Computed values

Within HSEsol, Ta₄Ru₃Al(110) surface in P4/mmm (4.2 Å thick film) is found to have a workfunction of 4.5 eV.

ScNi₂Sb(112̄0) surface in P6₃/mmc (10.5 Å thick film) was studied in SG4, where its workfunction equals 4.2 eV.

A (10-11) film of Au₃SnBi₃ (thickness t ≈ 14 Å (ordered-cell indices), Sb substitution at the outermost Bi sites) was studied in DFT (r2SCAN), where its workfunction equals 4.5 eV.

Within DFT (PBEsol), the (001) surface of HfCoAl2 in Cmcm (9.9 Å film) is found to have a workfunction of 3.9 eV.

The (001) surface of Ti2MoC3 in Pnma (13.7 Å film) was studied in DFT (LDA), where its workfunction equals 4.5 eV.

Within SOGGA, the (100) surface of Ir2CuO6 in P42/mnm (4.5 Å film) is found to have a workfunction of 6.1 eV.

SrMgIn₃(100) surface in I4̄m2 (7.0 Å thick film) was studied in DFT (r2SCAN), where its workfunction equals 3.8 eV.

Within TPSS, the (100) surface of BeOsSi in I4mm (8.9 Å film) is found to have a workfunction of 4.5 eV.

Ag₄Cu₃Al(112̄0) surface in R3m (7.0 Å thick film) was studied in r²SCAN+SOC, where its workfunction equals 4.2 eV.

The (10-11) surface of BaMg2Ag2Ga2 in R-3m (11.6 Å film) was studied in DFT (PBEsol), where its workfunction equals 3.5 eV.

A neutral Fe vacancy defect (VFe) in a sheet of FePd₂O₆ (36 atoms per supercell) was studied in r²SCAN+rVV10, where its workfunction equals 7.5 eV.

CaY₂Ag₆(101̄0) surface in P6/mmm (14.0 Å thick film) was studied in r²SCAN+SOC, where its workfunction equals 3.8 eV.

Within DFT (PBEsol), the (110) surface of Sc5PdNi4 in P4/mmm (6.7 Å film) is found to have a workfunction of 3.7 eV.

Pd₂PtGe₂(010) surface in Cmc2₁ (20.4 Å thick film) was studied in rev-vdW-DF2, where its workfunction equals 4.7 eV.

A (001) film of Y₃Ag₈ (~11 Å thick ({210} of the parent cubic lattice), outermost Ag replaced by Cu) was studied in HSE12s, where its workfunction equals 3.5 eV.

LaHg₂(112̄0) surface in P6/mmm (5.0 Å thick film) was studied in rev-vdW-DF2, where its workfunction equals 3.9 eV.

Within DFT (LDA), Ti₅Ge(100) surface in Cmmm (3.9 Å thick film) is found to have a workfunction of 3.7 eV.

Within r²SCAN+SOC, the (110) surface of Au3Sn2Bi2 in C2/m (8.1 Å film) is found to have a workfunction of 4.1 eV.

Within hybrid DFT (HSE06), WPt₂Ni(100) surface in I4/mmm (5.7 Å thick film) is found to have a workfunction of 5.4 eV.

A neutral Ni vacancy defect (VNi) in a sheet of IrNi₃Se₈ (36 atoms per supercell) was studied in hybrid DFT (HSE06), where its workfunction equals 5.4 eV.

Ta₂NbC₃(101̄0) surface in P3̄m1 (10.9 Å thick film) was studied in DFT (PBEsol), where its workfunction equals 4.3 eV.

The (110) surface of Ta3V in Fm-3m (4.5 Å film) was studied in DFT (r2SCAN), where its workfunction equals 4.6 eV.

Ca₂PtAu(010) surface in Amm2 (7.8 Å thick film) was studied in DFT (r2SCAN), where its workfunction equals 3.0 eV.

A (001) film of TaPt2 (about 8 Å thick ({11-20} on the underlying hexagonal axes), with V for the outermost Ta) was studied in hybrid DFT (HSE06) (remark: doubtful: this k-mesh is coarse for a metal), where its workfunction equals 4.3 eV.

The (101) surface of MgPd5Al4 in P4/mmm (8.9 Å film) was studied in DFT (PBEsol), where its workfunction equals 4.2 eV.

Within r²SCAN+SOC, Ta₂WN₃(112̄0) surface in P6̄m2 (7.3 Å thick film) is found to have a workfunction of 4.7 eV.

Rh₄CoNi₄(110) surface in I4/mmm (10.8 Å thick film) was studied in DFT (PBEsol), where its workfunction equals 5.1 eV.

Ti₅In₂Sb(100) surface in I4/mmm (10.4 Å thick film) was studied in hybrid DFT (HSE06), where its workfunction equals 4.2 eV.

CrCoP(010) surface in Pnma (7.0 Å thick film) was studied in DFT (r2SCAN) (remark: doubtful), where its workfunction equals 4.6 eV.

Within DFT (PBEsol), Nb₈In(110) surface in I4/mmm (6.9 Å thick film) is found to have a workfunction of 4.7 eV.

CaLaCuGa(110) surface in F4̄3m (12.8 Å thick film) was studied in r²SCAN+SOC, where its workfunction equals 3.1 eV.

Within DFT (r2SCAN), Hf₂Zn₂Ga(110) surface in Cmmm (8.0 Å thick film) is found to have a workfunction of 3.8 eV.